First-principles data

Compound & Space group & Method & Remark & Enthalpy of mixing ΔH_mix from the Cmc21 end members Hg2MgO3 and Cd2MgO3 [meV atom⁻¹] \\
\hline
Mg2Hg3CdO6 & P1, #1 & HSE12 & doubtful: it includes the strain energy of another functional's geometry & -1.202 \\